r²SCAN predicts that RbZnInAs$_2$ in C2/m has a volume of 29.2 Å³ per atom.
HSE gives the (110) surface plane of RhSn$_2$ in Fm$\bar{3}$m (11.2 Å thin film) (remark: doubtful: it includes the strain energy of another functional's geometry) a surface energy of 0.99 J/m².